DFT results

| compound | space group | theory | result |
|---|---|---|---|
| BiSbTe3 | R3m, rhombohedral | MACE-MPA-0+D3(BJ) (machine-learned potential) | V/N 33 A^3/atom |
| SnMgO2 | P2_1/m, monoclinic | DFT (r2SCAN) | ΔE_f -2.0 eV/atom |